Computed values

compound & space group & system & method & result \\
\hline
YFe₂BSi & No. 107 & - & hybrid DFT (HSE06) & computed band gap 0.00 eV \\
KLiZnO₂ & No. 12 & (110) face, 9.4 Å film & PBEsol+U & ionization potential (IP) 3.80 eV \\